{"compound": "one additional Cl atom incorporated in an amorphous Ta50N32O18 matrix", "system": "averaged over structural models", "method": "r²SCAN", "remark": "not checked against measurements; a cell of the glass isn't fully settled; a most stable site has a host atom moved to another place, and a lower one may have been missed; a learned potential made the glass", "zero-point shift in the most-stable-site solution energy relative to Cl2(g) [eV]": 0.03}